rev-vdW-DF2//r²SCAN+rVV10 gives the reaction O-V(NMe2)3* + H2O + H2O → O-V(NMe2)2(OH)* + HNMe2 + H2O (co-reactant's ligand exchange; following O-H* + V(NMe2)4 → O-V(NMe2)3* + HNMe2; the grafted V is bonded to one O of the surface) on hydroxylated (101) surface of α-cristobalite SiO₂, 4.9 OH nm⁻², all single silanols (1.63 nm² surface cell) (remark: not checked against measurements; the reference surface isn't in its lowest form; the reference surface relaxed to a lower form) a co-adsorption energy of the two molecules in the initial state, with negative values meaning binding of -0.52 eV, a reaction energy from separated reactants to separated products of -0.04 eV, an energy of the separated products relative to the separated reactants, at the best site found of -0.32 eV, a reaction energy ΔE, separated reactants → adsorbed products (before desorption) of -0.99 eV and a ΔE_des for release of both gas-phase products of 0.95 eV.